RPBE predicts that tetragonal BaSrHf₂O₆ (P4/mmm) (-0.8% equibiaxial strain in (110)) has an elastic strain energy of 1.430 meV/atom and a ⟨σ∥⟩ (tension positive) of -2.468 GPa.
PBEsol+U predicts that trigonal Ti₄In₂CO (P3̄m1) (under biaxial strain of -1.5% in the (0001) plane, other dimensions fixed) has an electronic DOS in a window of about ±0.2 eV centered on the Fermi energy of 0.486 states/eV per atom.
PBEsol predicts that tetragonal Ga₃P₂Sb (I4̄m2) (lattice parameters set to Ga₃As₂Sb values) has a Hill-averaged shear modulus GH of 38.60 GPa, a Young's modulus E in the Hill approximation of 90.47 GPa, a C11 of 102.6 GPa, a C12 of 9.17 GPa, a C13 of 26.46 GPa and a C33 of 84.33 GPa.
PBE+D3(BJ) predicts that orthorhombic GaB₅N₄P₂ (Amm2) (under 0.5 GPa) has a unit-cell parameter a of 6.625 Å, a cell length b of 2.823 Å, a lattice parameter c of 15.15 Å, a density of 2.834 g/cm³, a ⟨dNN⟩ of 1.560 Å and a minimum first-shell coordination distance d_min of N of 1.385 Å.
LDA predicts that tetragonal Al₂AsN (P4/mmm) (-3% axial strain in the [100] direction) has a lattice parameter c of 4.730 Å, a density of 4.517 g/cm³, a ⟨dNN⟩ of 2.357 Å, a minimum first-shell coordination distance d_min of N of 2.357 Å, a maximum first-shell N–neighbour separation r_max of 2.365 Å and a ⟨ε⊥⟩ of 0.795 %.
PBEsol gives cubic ZnTeO₄ (F4̄3m) a total (electronic + ionic) dielectric constant of 6.4.
AM05 gives rhombohedral Co₄GeSi₃ (R3) (under 3 GPa) a calculated band-gap energy of 0.00 eV.
PBEsol gives monoclinic Na₄FeO₃ (Cc) a maximum local spin moment of 3.018 Bohr magnetons.